Computed values

DFT-r2SCAN predicts that tungsten digermanide (I4/mmm, No. 139) (-2% (001) biaxial strain) (remark: without LO-TO splitting) has a maximum zone-center phonon frequency (no LO-TO splitting) of 271 1/cm.
DFT (LDA) predicts that CdIrZn$_{2}$ (I-4m2, No. 119) has a near-Fermi-level density of states (DOS, window half-width ≈ 0.2 eV) of 0.345 states/eV per atom and a Fermi-surface average of v$_{F}$ of 6.472 10⁵ m/s.
DFT-HSE06 gives Pb$_{3}$SeSn$_{2}$Te$_{4}$ (R-3m, No. 166) (-0.8% (11-20) biaxial strain) a cell length c of 54.87 angstrom, a crystallographic density D$_{x}$ of 7.479 g cm⁻³, a mean nearest-neighbour (NN) spacing of 3.137 angstrom, a shortest center-to-vertex distance in the Se coordination polyhedron of 3.080 angstrom, a longest Se–neighbour distance in the first coordination sphere of 3.110 angstrom and a lattice strain Δd/d$_{0}$ of the (11-20) planes of 0.522 %.
DFT-PBEsol predicts that titanium mononitride (P6$_{3}$/mmc, No. 194) (starting from the wurtzite structure) has an ab-plane electron-phonon resistivity at 300 K of 23.25 μΩ cm, a c-axis electron-phonon resistivity at 300 K of 11.52 μΩ cm, an electron-phonon coupling strength λ of 0.694 and an electron MFP at 300 K of 5.448 nm. When TiN (Fm-3m) is measured, the resistivity is 25 μΩ cm (bulk). When TiN (phase not stated) is measured, the resistivity is 22 μΩ cm (ceramic, 293 K, sintered body).
DFT-PBEsol gives I$_{5}$Rb$_{2}$STa (I4mm, No. 107) a ΔE$_{f}$ of -1.14 eV atom⁻¹.
WC gives AlF$_{6}$NaTl$_{2}$ (Fm-3m, No. 225) a volume per atom of 14.3 A^3/atom.
rVV10 predicts that HfZr3SSe7 (P3m1) has a CBM effective mass of 0.51 m_0.
PET-MAD-S 1.6 (machine-learned potential) predicts that Cd$_{4}$STe$_{3}$ (Pmm2, No. 25) has a lowest zone-centre optic mode frequency (negative when imaginary) of 29.62 1/cm, a direction-averaged lattice contribution to the thermal conductivity at 300 K of 3.852 W/(m·K) and an isotropic average of the lattice thermal conductivity tensor at 300 K in the absence of isotopic disorder of 3.898 W/(m·K).
DFT-HSE06 gives O$_{2}$Sc$_{2}$Te (P-3m1, No. 164) (remark: doubtful) a calculated band gap E$_{g}$ of 0.42 eV.
r2SCAN50 predicts that Ag$_{3}$RbSe$_{2}$ (P-3m1, No. 164) (constrained to the CsAg$_{3}$Se$_{2}$ lattice) has a calculated band gap E$_{g}$ of 5.04 eV.
DFT (LDA) gives Tl2TeS4 (I4/m) (remark: doubtful: it includes the strain energy of another functional's geometry) a ΔE$_{f}$ of -0.11 eV atom⁻¹.
SevenNet-l3i5 (machine-learned potential) predicts that N$_{2}$TiW (I4$_{1}$/amd, No. 141) has a volume per atom of 10.2 A^3/atom.
DFT-HSE06 predicts that Ag$_{2}$HgSe$_{4}$Si (Pmn2$_{1}$, No. 31) (constrained to the Ag$_{2}$HgSiS$_{4}$ lattice) has a calculated smallest direct gap of 1.444 eV.
TASK gives Mg$_{3}$O$_{8}$Ta$_{2}$ (R-3m, No. 166) (remark: doubtful) a direction-averaged hole mass m$_{h}$ (harmonic mean) of 2.530 m_0.
PBEsol+U gives OSc$_{6}$Zn$_{2}$ (Fm-3m, No. 225) a volume per atom of 18.2 A^3/atom.
PET-MAD-S 1.6 (machine-learned potential) predicts that BiBr$_{3}$Cl$_{3}$Li$_{2}$Rb (P1, No. 1) (-1% (100) biaxial strain) has a volume per atom of 31.8 A^3/atom.
DFT-r2SCAN gives YPdAs (F-43m) a lowest zone-centre optic mode frequency (negative when imaginary) of 144.6 1/cm, a direction-averaged lattice contribution to the thermal conductivity at 300 K of 4.368 W/(m·K) and an isotropic average of the lattice thermal conductivity tensor at 300 K in the absence of isotopic disorder of 4.395 W/(m·K).
r2SCAN+D4 gives K2NiF4-type C2S (-1% (100) biaxial strain) (remark: without LO-TO splitting) a maximum zone-center phonon frequency (no LO-TO splitting) of 791 1/cm.
SOGGA gives BaCoIn$_{3}$ (Pm-3m, No. 221) (constrained to the BaRuIn$_{3}$ lattice) a near-Fermi-level density of states (DOS, window half-width ≈ 0.2 eV) of 0.648 states/eV per atom and a maximum site-projected spin moment of 0.000 μ_B.
DFT-HSE06 predicts that AsCsF$_{6}$K (P3m1, No. 156) has a B$_{0}$ of 11 GPa.
HSE06+D3(BJ) predicts that AsS$_{2}$Sb$_{3}$Se$_{4}$ (Cm, No. 8) has a volume per atom of 23.7 A^3/atom.
DFT-HSE06 gives Cu2IrHg (P4/mmm) a ΔE$_{f}$ of 0.17 eV atom⁻¹.
MACE-MPA-0 (machine-learned potential) predicts that NVW (P3m1, No. 156) has a ΔE$_{f}$ of -0.48 eV atom⁻¹.
DFT-HSE06 gives MgAg2SnSe4 (I-42m) an a of 5.952 angstrom, a cell length c of 12.48 angstrom, a crystallographic density D$_{x}$ of 5.068 g cm⁻³, a mean nearest-neighbour (NN) spacing of 2.586 angstrom, a shortest center-to-vertex distance in the Mg coordination polyhedron of 2.608 angstrom and a longest Mg–neighbour distance in the first coordination sphere of 2.608 angstrom.
DFT-PBEsol predicts that Ba3Mn2O5 (Immm) (remark: not the ground state; without LO-TO splitting) has a maximum zone-center phonon frequency (no LO-TO splitting) of 525 1/cm.
MACE-MPA-0 (machine-learned potential) gives In$_{3}$Sb$_{2}$ (P-3m1, No. 164) a volume per atom of 32.1 A^3/atom.
DFT-r2SCAN gives Mg$_{4}$NiRh (I422, No. 97) a B$_{0}$ of 69 GPa.
DFT-PBEsol gives AsAu$_{2}$S$_{4}$Zn (I-42m, No. 121) a ΔE$_{f}$ of -0.07 eV atom⁻¹.
rVV10 gives 2H-tungsten diselenide (strained +3.6% in shear between [11-20] and [1-100]) a lowest zone-centre optic mode frequency (negative when imaginary) of 19.92 1/cm.
HISS gives HfIr$_{4}$TaZn$_{2}$ (P4/mmm, No. 123) a near-Fermi-level density of states (DOS, window half-width ≈ 0.2 eV) of 0.205 states/eV per atom.
LDA (VWN) gives ZrPtNi4 (F-43m) (at 2.5 GPa) a near-Fermi-level density of states (DOS, window half-width ≈ 0.2 eV) of 1.060 states/eV per atom.
PBEsol+DMFT predicts that Mn3RuSn8 (P422) has a largest persistent d-electron local moment in the paramagnet of 3.237 μ_B and an instantaneous d-shell moment (maximum over sites) of 3.444 μ_B.